Computed values

According to optB88-vdW//rev-vdW-DF2, the SiCHCH2* → CH2CH* + Si* step on the (101) face of Al/Cu-terminated θ-CuAl2 (remark: the same calculation in rev-vdW-DF2 missed its lab check) has an activation barrier from the adsorbed reactant of 0.81 eV. According to transition-state theory on RPBE, a single Mn adatom at a close-packed step of Ni(100) (remark: the same calculation in r2SCAN+rVV10 missed its lab check on barriers) has a rate per path of descending the step by a hop (25 °C) of 0.094 s⁻¹, a rate per path of descending the step by a hop (100 °C) of 51 s⁻¹, a rate per path of descending the step by a hop (250 °C) of 66000 s⁻¹ and a rate per path of descending the step by a hop (400 °C) of 3.5e+06 s⁻¹.